Computed values

[PBEsol ΔSCF on r2SCAN+rVV10 geometries] clean Pd(111), surface Pd atom (bonded to 9 Pd, and to Ti of the adsorbate; level with the adsorbate-free surface's top heavy atom; one of 3 alike) beside the adsorbed product of the step TiCl4 → TiCl3* + Cl*, areal coverage of 0.95 per square nanometer (remark: its lab check passed, but had no case like this; the product may have lower forms): core-level Pd 3d5/2 binding energy (from the Fermi level, calibrated to one measured line) = 335.36 eV, core-level Pd 3d5/2 binding-energy shift (relative to the substrate's own line) = 0.27 eV